Simulation summary

| Formula | Case | Theory | Remark | Total electron ionization cross section at 70 eV [Å²] | Total electron ionization cross section at 100 eV [Å²] | Total electron ionization cross section at 200 eV [Å²] | Total electron ionization cross section at 500 eV [Å²] | Total electron ionization cross section at 1000 eV [Å²] |
|---|---|---|---|---|---|---|---|---|
| gaseous CrI3 | name: chromium triiodide | binary-encounter-Bethe (BEB) theory on G0W0 levels//ωB97X-D3(BJ) | not checked against measurements | 19.5 | 18.1 | 13.6 | 7.70 | 4.61 |
| gaseous GeH(NH2)3 | name: triaminogermane | binary-encounter-Bethe (BEB) theory on G0W0 levels//ωB97X-D3(BJ) | not checked against measurements | 12.3 | 11.9 | 9.43 | 5.51 | 3.33 |
| gaseous YCl2(NEt2) | name: dichloro(diethylamido)yttrium | binary-encounter-Bethe (BEB) theory on Hartree-Fock orbitals with an ωB97M-V threshold | not checked against measurements | 22.6 | 22.0 | 17.4 | 10.1 | 6.12 |
| gaseous Fe(OAc)2 | name: bis(acetato)iron | binary-encounter-Bethe (BEB) theory on G0W0 levels//ωB97X-D3(BJ) | not checked against measurements | 18.3 | 18.8 | 16.2 | 10.3 | 6.43 |